Relaxed structures from a DFT study of one impact of a neutral 15 eV He atom on bare W(100); incident along the normal, on a line that passes 1.86 Å from W at the top and 1.91 Å from W at the top

They can include metastable forms, forms that only their symmetry keeps from distorting, and reference structures, such as a clean host or a free molecule. Many lattices were held, and may come from another functional. Learned potentials proposed many of the starting structures, and made any amorphous part.

A slab after an impact (1 He and 64 W atoms), relaxed in r2SCAN with the first 8 atoms held:
65
Lattice="0 8.9415 0 -8.9415 -4.4708 0 0 0 25.1" pbc="T T F"
W -4.471 -2.235 2
W -6.706 0 2
W -2.235 0 2
W -4.471 2.235 2
W 0 2.235 2
W -6.706 4.471 2
W -2.235 4.471 2
W 0 6.706 2
W -6.704 -2.235 3.389
W -4.47 0.001 3.388
W 0 0 3.388
W -6.705 2.235 3.389
W -2.234 2.236 3.388
W -4.471 4.471 3.389
W 0 4.471 3.389
W -2.234 6.706 3.388
W -8.939 -2.235 5.035
W -4.469 -2.234 5.034
W -6.706 0 5.034
W -2.235 0 5.034
W -8.94 2.237 5.034
W -4.469 2.236 5.034
W -6.706 4.471 5.034
W -2.236 4.471 5.035
W -6.705 -2.233 6.579
W -4.471 0 6.578
W 0 0 6.578
W -6.705 2.238 6.579
W -2.234 2.238 6.578
W -4.471 4.47 6.579
W 0.001 4.47 6.579
W -2.235 6.709 6.578
W -8.939 -2.235 8.184
W -6.706 0.002 8.182
W -2.236 0.002 8.185
W -8.938 2.235 8.184
W -4.469 2.235 8.184
W -6.707 4.473 8.183
W -2.236 4.472 8.184
W -4.468 6.706 8.182
W -6.707 -2.219 9.745
W -8.938 -0.014 9.747
W -4.467 -0.014 9.746
W -6.708 2.251 9.747
W -2.236 2.252 9.747
W -8.938 4.458 9.747
W -4.467 4.457 9.746
W -2.237 6.721 9.746
W -6.705 0.036 11.344
W -8.938 2.198 11.348
W -4.467 2.198 11.346
W -6.707 4.512 11.347
W -4.466 6.67 11.345
W -8.939 -2.272 11.354
W -2.236 0.039 11.351
W -2.236 4.51 11.354
W -6.698 -1.955 12.843
W -8.917 -0.276 12.841
W -4.456 -0.277 12.841
W -6.717 2.519 12.843
W -2.256 2.513 12.841
W -8.925 4.19 12.843
W -4.472 4.192 12.842
W -2.241 6.982 12.84
He -7.173 0.858 19.618
